Computed values

1. HZO (space group Pc), Sc$_{\mathrm{Hf}}$-Ga$_{\mathrm{Hf}}$ complex, polar orthorhombic phase, Hf and Zr in alternate (001) planes, charge -1, spin 1/2, about C1 symmetry, nucleus: O with 1 Ga at 2.00 Å, 1 Zr at 2.34 Å and 1 Sc at 2.41 Å, with the most spin: DD-PBE0 on HSE06 geometries (remark: this charge is never the stable one) isotropic ¹⁷O HFCC -44.6 MHz, electron–nuclear dipolar coupling constant T for ¹⁷O (A∥ = A$_{iso}$ + 2T) -121 MHz, quadrupolar coupling constant χ of oxygen-17 -12.9 MHz, integrated spin magnetization in the atom's Voronoi volume 0.808 electrons
2. monoclinic zirconia, Cr$_{\mathrm{Zr}}$, charge -1, spin 3/2, about C1 symmetry, nucleus: O with 3 Zr at 2.08 to 2.14 Å, 2.79 Å from the atom with the most spin: r²SCAN on HSE06 geometries (remark: in a test radical the isotropic part was over 25% off the all-electron value) isotropic ¹⁷O HFCC -3.40 MHz, electron–nuclear dipolar coupling constant T for ¹⁷O (A∥ = A$_{iso}$ + 2T) -1.02 MHz